Simulation summary

an unsupported 6-cation-layer ZrO2 (001) slab cleaved from the monoclinic P21/c phase (2×1 cell, bare, 2 Y on Zr sites and 1 O vacancy per 54 Å² cell, dopants in the outermost cation layer) was studied in one-shot HSE06 on r2SCAN+rVV10 orbitals and geometries (remark: the same calculation in r2SCAN+rVV10 missed its lab check; the doped film is only metastable with the dopants in the middle), where its energy of segregation from the film centre (negative if exothermic) equals -0.488 eV per Y.
a free-standing (111) film of 6 cation layers cut from monoclinic (P21/c) HfO2 (bare, doped with 2 Y for Hf and 1 O vacancy per 49 Å² cell, dopants in the outermost cation layer) was studied in one-shot HSE06 on r2SCAN+rVV10 orbitals and geometries (remark: the same calculation in r2SCAN+rVV10 missed its lab check), where its energy of segregation from the film centre (negative if exothermic) equals -0.980 eV per Y.